Q: What does RPBE on r2SCAN geometries give for Nb in solid solution in hafnium diboride (P6/mmm, hexagonal) (chemical-potential range limited by precipitation of the pure elements or by vacancies forming spontaneously, without other compounds as competing phases) (remark: the same calculation in r2SCAN missed its lab check; may not be converged with the cell's size; this route is in doubt)?
A: The activation energy for Hf-vacancy-mediated diffusion at equilibrium under Hf-rich conditions, referenced to the most stable site is 10.82 eV and the equilibrium E$_a$ for Hf-vacancy-assisted diffusion from the ground-state site, B-rich is 7.88 eV.

Task: estimate the DFT-r2SCAN result for dissolved Cd in HfC (Fm-3m) (rich limits set by the pure elements or spontaneous vacancies, ignoring other compounds) (remark: this method missed its lab check; this route is in doubt).
Answer: activation energy for Hf-vacancy-mediated diffusion at equilibrium under Hf-rich conditions, referenced to the most stable site 12.06 eV and equilibrium E$_a$ for Hf-vacancy-assisted diffusion from the ground-state site, C-rich 8.85 eV